compound	system	functional	remark	result
a-Sc0.8Y0.2O1.5/InGaAs2 interface	-	r²SCAN with hybrid band edges	a learned potential made the glass; this method failed its lab check	CBO (insulator relative to the semiconductor) 2.884 eV; VBO (hole barrier) 2.551 eV
cubic YPt3(100) on a tetragonal Cu2ZnGeSe4(001) substrate	-	r²SCAN+rVV10 with HSE06 band edges	this method failed a lab check: a barrier's change between two metals on one substrate	Schottky barrier height for electrons 0.33 eV; Schottky barrier height for holes 0.47 eV
face-centered cubic Rh(111) on a monoclinic Lu2SiO5(11-1) substrate	-	r²SCAN+rVV10 with HSE06 band edges	this method failed a lab check: a barrier's change between two metals on one substrate	Schottky barrier height for electrons 2.92 eV; Schottky barrier height for holes 3.60 eV
Nb3Au on top of 4H-SiC(0001)	-	r²SCAN with HSE06 band edges	this method failed its lab check	Schottky barrier height for electrons 0.85 eV; Schottky barrier height for holes 2.28 eV
Si→P substitution at the NiSi(010)/Si(001) junction interface	2D concentration of 1.69×10¹⁴ atoms per cm²	DFT-HSE06	an idealized interface; the same calculation in r2SCAN failed its lab check	electron Schottky barrier height 0.61 eV; Schottky barrier height to p-type material, φBp 0.54 eV
Pd5In3 on top of 4H-SiC(000-1)	-	r²SCAN with HSE06 band edges	this method failed its lab check	Schottky barrier height for electrons 1.18 eV; Schottky barrier height for holes 1.96 eV
MoRh3 on top of 6H-SiC(000-1)	-	r²SCAN with HSE06 band edges	this method failed its lab check	Schottky barrier height for electrons 2.03 eV; Schottky barrier height for holes 0.88 eV
TaN on top of InAs(001)	-	r²SCAN with HSE06 band edges	this method failed a lab check: a barrier's change between two contacts on one III–V crystal; this method failed a lab check: a barrier's change between two nitrides or other such compounds on Si or Ge	Schottky barrier height for electrons -0.07 eV; Schottky barrier height for holes 0.32 eV
amorphous Er0.6La0.4O1.5 on GaN	-	r²SCAN with hybrid band edges	a learned potential made the glass; this method failed a lab check: barrier for electrons; 4f levels left out	CBO (insulator relative to the semiconductor) 1.861 eV
cubic Nb3Pt(111) on a rhombohedral KLaS2(0001) substrate	-	r²SCAN+rVV10 with HSE06 band edges	this method failed a lab check: a barrier's change between two metals on one substrate	Schottky barrier height for electrons 0.09 eV; Schottky barrier height for holes 3.35 eV
RuSb on top of GaAs(001)	-	r²SCAN with HSE06 band edges	this method failed its lab check	Schottky barrier height for electrons 0.87 eV; Schottky barrier height for holes 0.35 eV
PtSn2 on GaN(10-10)	-	r²SCAN with HSE06 band edges	this method failed its lab check	Schottky barrier height for electrons 1.11 eV; Schottky barrier height for holes 2.04 eV
Zr3Si2 on top of Si(001), with interfacial Mo	-	r²SCAN with HSE06 band edges	this method failed its lab check	Schottky barrier height for electrons 0.17 eV; Schottky barrier height for holes 0.95 eV
TiN(110) contact to single-layer TiS3	-	r²SCAN+rVV10 with HSE06 band edges	the sheet didn't stay whole; this method failed a lab check: a barrier's change between two contacts, against spectra	Schottky barrier height for electrons 0.20 eV; Schottky barrier height for holes 0.915 eV
Se in place of Ge at the interface of NiGe(010) on Ge(001)	1.55×10¹⁴ per cm²	DFT-HSE06	an idealized interface; the same calculation in r2SCAN failed its lab check	electron Schottky barrier height 0.62 eV; Schottky barrier height to p-type material, φBp 0.13 eV
face-centered cubic Pd(111) on a rhombohedral ZnGeO3(0001) substrate	-	r²SCAN+rVV10 with HSE06 band edges	this method failed a lab check: a barrier's change between two metals on one substrate	Schottky barrier height for electrons 1.42 eV; Schottky barrier height for holes 3.04 eV
CuAl on InGaAs2(110)	-	r²SCAN with HSE06 band edges	this method failed its lab check	Schottky barrier height for electrons -0.07 eV; Schottky barrier height for holes 0.59 eV
Ru(0001)–Al2SiO5(001) interface	-	r²SCAN+rVV10 with HSE06 band edges	-	Schottky barrier height for electrons 3.87 eV
Tl(0001)–AlN(11−20) interface	-	r²SCAN+rVV10 with HSE06 band edges	-	Schottky barrier height for electrons 2.70 eV
cubic LuPd(110) on a cubic CdS(110) substrate	-	r²SCAN+rVV10 with HSE06 band edges	this method failed a lab check: a barrier's change between two metals on one substrate	Schottky barrier height for electrons -0.14 eV; Schottky barrier height for holes 2.25 eV
A15 W(110) on a γ-Ca2GeO4(100) substrate	-	r²SCAN+rVV10 with HSE06 band edges	this method failed a lab check: a barrier's change between two metals on one substrate	Schottky barrier height for electrons 1.44 eV; Schottky barrier height for holes 4.01 eV
RhBi on top of Si(110)	-	r²SCAN with HSE06 band edges	this method failed its lab check	Schottky barrier height for electrons 0.47 eV; Schottky barrier height for holes 0.65 eV
Cmcm ZrSi2(001) on I41/amd HfSiO4(110)	-	r²SCAN+rVV10 with HSE06 band edges	this method failed a lab check: a barrier's change between two metals on one substrate	Schottky barrier height for electrons 1.93 eV; Schottky barrier height for holes 5.36 eV
Ni dopant on the interfacial Mo site of the MoSi2(110)/Si(001) contact	2D concentration of 1.12×10¹⁴ atoms per cm²	DFT-r2SCAN	another sort of site lies lower; an idealized interface; this method failed its lab check	electron Schottky barrier height 0.69 eV; Schottky barrier height to p-type material, φBp 0.09 eV